{"formula": "NbAu (110) surface", "sg": "P4/mmm", "case": "6.0 Å thick film", "xc": "DFT (PBEsol)", "density of states within about 0.2 eV of the Fermi level [states/eV per atom]": 0.955}
{"formula": "MgV4AlC2 (11-20) surface", "sg": "P-6m2", "case": "4.4 Å thick film", "xc": "r2SCAN meta-GGA", "density of states within about 0.2 eV of the Fermi level [states/eV per atom]": 0.625}
{"formula": "Sn2AsTe", "sg": "R-3m", "case": "(11-20) surface, 8.4 Å film", "xc": "r2SCAN meta-GGA", "density of states within about 0.2 eV of the Fermi level [states/eV per atom]": 0.314}
{"formula": "BaLaPd2Ga2", "case": "(11-20)-cut slab, thickness ~9 Å, Pb replacing the outermost Ga atoms", "xc": "WC", "density of states within about 0.2 eV of the Fermi level [states/eV per atom]": 0.718}
{"formula": "Nb4VIr5 (110) surface", "sg": "P4/mmm", "case": "8.0 Å thick film", "xc": "r2SCAN+SOC", "density of states within about 0.2 eV of the Fermi level [states/eV per atom]": 1.030}
{"formula": "MnCu2Ga (110) surface", "sg": "Fm-3m", "case": "4.1 Å thick film", "xc": "r2SCAN meta-GGA", "density of states within about 0.2 eV of the Fermi level [states/eV per atom]": 0.441, "spin polarisation near the Fermi level [%]": -16.08, "largest spin moment on one atom [μB]": 4.159}
{"formula": "ScAuAg (110) surface", "sg": "P4/mmm", "case": "9.9 Å thick film", "xc": "HSE12s", "density of states within about 0.2 eV of the Fermi level [states/eV per atom]": 0.501}
{"formula": "Ni8SnAs2 (001) surface", "sg": "P-1", "case": "6.0 Å thick film", "xc": "HSE06 hybrid DFT", "density of states within about 0.2 eV of the Fermi level [states/eV per atom]": 0.539}
{"formula": "RhPtPd2Ga2", "case": "(110)-cut slab, ≈7-Å-thick layer, indices in the ordered crystal's lattice basis", "xc": "r2SCAN meta-GGA", "density of states within about 0.2 eV of the Fermi level [states/eV per atom]": 0.553}
{"formula": "BaNiGa2 (10-10) surface", "sg": "R-3m", "case": "7.2 Å thick film", "xc": "BEEF-vdW", "density of states within about 0.2 eV of the Fermi level [states/eV per atom]": 0.845}
{"formula": "Ru3Pt2Ni", "sg": "P3m1", "xc": "HISS", "density of states within about 0.2 eV of the Fermi level [states/eV per atom]": 0.752}
{"formula": "Ag3Cu2 (110) surface", "sg": "I4/mmm", "case": "5.9 Å thick film", "xc": "HSE06 hybrid DFT", "remark": "doubtful", "density of states within about 0.2 eV of the Fermi level [states/eV per atom]": 0.280}